Calculated properties

[RPBE on r²SCAN geometries] diniobium nitride (Nb2N) (space group No. 162), V in solid solution, element-rich limits at μ_i = μ_i(pure element) or where a vacancy formation energy reaches zero, other compounds neglected (remark: the same calculation in r2SCAN missed its lab check): equilibrium E_a for Nb-vacancy-assisted diffusion from the ground-state site, Nb-rich = 5.40 eV, equilibrium activation energy Q for diffusion via Nb vacancies in the N-rich limit, measured from its lowest-energy site = 4.18 eV